DFT results

D022-TiGa3 (space group I4/mmm), +1.6% (100) biaxial strain | DFT-PBEsol (remark: doubtful) | strain normal to the (100) plane: -1.075 %